DFT results

At the transition-state theory on optB88-vdW//r2SCAN+rVV10 level, the reaction C4H10N* + H2O → BuNH2 + OH* at a full inhibitor layer of butylamine (bound by BuNH2 → C4H10N* + ½ H2; 6.1 per nm²) on bare Cu(111) slab (1.48 nm² cell, gas at 10 Pa) (remark: r2SCAN+rVV10 missed its lab check on layers' densities and losses; an unconfirmed saddle; with estimated vibrations) shows a log10 of the backward rate constant (s⁻¹) at 250 °C of 9.0 and a log10 of the reactive sticking probability at 250 °C of -5.9.
According to transition-state theory on r2SCAN+rVV10, the reaction MoCl5 → MoCl4* + Cl* at a full inhibitor layer of trimethoxy(propyl)silane (bound by Si(nPr)(OMe)3 → SiC6H15O3* + ½ H2; 1.8 per nm²) on bare Pt(111) slab (1.67 nm² cell, gas at 10 Pa) (remark: not checked against measurements; from a constrained structure, not a true saddle; the inhibitors move aside, over an unknown barrier; the rate leaves out the wait in a deeper state, so may be far too fast; the top may be a constrained point on the way into the layer; with estimated vibrations) has a log10 of the backward rate constant (s⁻¹) at 400 °C of 4.9.
At the transition-state theory on ωB97M-V//r2SCAN+rVV10 level, the reaction O-H* + Hf(MeCp)2Me2 → O-Hf(MeCp)2Me* + CH4 (Hf(MeCp)2Me2 = dimethylbis(methylcyclopentadienyl)hafnium) at a full inhibitor layer of (dimethylamino)trimethylsilane (bound by SiMe3(NMe2) + H* → SiC3H9* + C2H7N; 2.8 per nm²) on a-SiO2 (4.1 OH/nm²) (1.45 nm² cell, gas at 10 Pa) (remark: not checked against measurements; a spectator ligand has slipped on or left its metal; from a constrained structure, not a true saddle; one patch of a glass that a learned potential made; the slab has a lower form; with estimated vibrations) shows a log10 of the backward rate constant (s⁻¹) at 250 °C of 2.6.
According to transition-state theory on optB88-vdW//r2SCAN+rVV10, the reaction RuCpEt(CO)2 → C9H9O2Ru* + H* (by C-H scission; RuCpEt(CO)2 = dicarbonyl(cyclopentadienyl)(ethyl)ruthenium) on clean TiSi2(001) with the C54 structure (1.57 nm² cell, gas at 10 Pa) (remark: r2SCAN+rVV10 missed its lab check on sticking probabilities; the product is barely a minimum; the slab has a lower form; with estimated vibrations) has a log10 of the backward rate constant (s⁻¹) at 250 °C of 12.9.
According to transition-state theory on rev-vdW-DF2//r2SCAN+rVV10, the reaction N-H* + MoO2Cl2 → N-MoO2Cl* + HCl on NH-terminated TiN(111) (a full NH monolayer on the sites of the next N layer) (0.93 nm² cell, gas at 10 Pa) (remark: this method missed its lab check on sticking probabilities) has a log10 of the backward rate constant (s⁻¹) at 250 °C of -0.6 and a log10 of the reactive sticking probability at 250 °C of -7.1.
According to transition-state theory on rev-vdW-DF2//r2SCAN+rVV10, the reaction O-H* + Hf(MeCp)2Me(OMe) → O-Hf(MeCp)2(OMe)* + CH4 (Hf(MeCp)2Me(OMe) = methoxo(methyl)bis(methylcyclopentadienyl)hafnium) on amorphous Al2O3 with 7.2 OH per nm² (2.22 nm² cell, gas at 10 Pa) (remark: this method missed its lab check on sticking probabilities; one patch of a glass that a learned potential made; the slab has a lower form) has a log10 of the backward rate constant (s⁻¹) at 250 °C of -9.3 and a log10 of the reactive sticking probability at 250 °C of -4.5.
At the transition-state theory on r2SCAN+rVV10 level, the reaction MoOF4 → MoOF3* + F* at a full inhibitor layer of acetic acid (bound by AcOH → C2H3O2* + ½ H2; 7.4 per nm²) on bare W(110) slab (1.48 nm² cell, gas at 10 Pa) (remark: not checked against measurements; an unconfirmed saddle; each molecule is taken to wait as the bound ion; its electronic state is in doubt; the inhibitors move aside, over an unknown barrier; the top may be a constrained point on the way into the layer; with estimated vibrations) shows a log10 of the backward rate constant (s⁻¹) at 400 °C of 2.2.
According to transition-state theory on optB88-vdW//r2SCAN+rVV10, the reaction Hf(NMe2)4 → C8H23HfN4* + H* (by C-H scission; Hf(NMe2)4 = tetrakis(dimethylamido)hafnium) at a full inhibitor layer of diethyl sulfide (bound by Et2S → C2H5S* + C2H5*; 2.5 per nm²), less one molecule per cell, on bare Ru(0001) slab (1.57 nm² cell, gas at 10 Pa) (remark: not checked against measurements; no path to this product was searched; the inhibitors move aside, over an unknown barrier; with estimated vibrations) has a log10 of the backward rate constant (s⁻¹) at 250 °C of 3.0.
According to transition-state theory on rev-vdW-DF2//r2SCAN+rVV10, the reaction [C4H10O3P]H* + Hf(MeCp)2Me(OMe) → [C4H10O3P]Hf(MeCp)2(OMe)* + CH4 (Hf(MeCp)2Me(OMe) = methoxo(methyl)bis(methylcyclopentadienyl)hafnium) at a full inhibitor layer of butylphosphonic acid (bound by BuPO3H2 + OH* → PC4H10O3* + H2O; 3.3 per nm²) on a-HfO2 (6.7 OH/nm²) (1.19 nm² cell, gas at 10 Pa) (remark: not checked against measurements; one patch of a glass that a learned potential made; other bonds change too; with estimated vibrations) has a log10 of the backward rate constant (s⁻¹) at 250 °C of 3.5.
At the transition-state theory on r2SCAN+rVV10 level, the reaction MoF5* + H2 → MoHF4* + HF on AlN(0001), with NH2 on three in four of the top Al atoms and NH3 on the rest, carrying the product of N-H* + MoF6 → N-MoF5* + HF (1.00 nm² cell, gas at 10 Pa) (remark: not checked against measurements; a lower path may exist; the adsorbed by-product has given its proton to another atom; the polar slab has an unscreened field; the precursor's own reaction is doubtful; the reference surface relaxed to a lower form) shows a log10 of the backward rate constant (s⁻¹) at 250 °C of 9.9.
According to transition-state theory on r2SCAN+rVV10, the reaction N-H* + Hf(OiPr)4 → N-Hf(OiPr)3* + iPrOH (Hf(OiPr)4 = tetraisopropoxohafnium) at a full inhibitor layer of acetic acid (bound by AcOH + NH2* → C2H3O2* + NH3; 4.3 per nm²) on a-Si3N4 slab terminated by NH2 (4.3 nm⁻²) and NH (4.3 nm⁻²) (1.16 nm² cell, gas at 10 Pa) (remark: not checked against measurements; its edge-sharing tetrahedra may be unusually reactive; one patch of a glass that a learned potential made; the slab has a lower form; with estimated vibrations) has a log10 of the backward rate constant (s⁻¹) at 250 °C of 8.7 and a log10 of the reactive sticking probability at 250 °C of -15.5.
According to transition-state theory on rev-vdW-DF2//r2SCAN+rVV10, the reaction [C5H7O2]* + Hf(NMe2)4 → NMe2* + [C5H7O2]Hf(NMe2)3* (Hf(NMe2)4 = tetrakis(dimethylamido)hafnium) at a full inhibitor layer of acetylacetone (enol) (bound by Hacac + OH* → C5H7O2* + H2O; 2.8 per nm²) on native copper oxide modeled as Cu2O(100) with 5.6 bridging OH nm⁻² (1.43 nm² cell, gas at 10 Pa) (remark: not checked against measurements; a surface atom is drawn up, over an unknown barrier; from a constrained structure, not a true saddle; in the adsorbed product the ligand only bridges to the surface; with estimated vibrations) has a log10 of the backward rate constant (s⁻¹) at 250 °C of 1.6.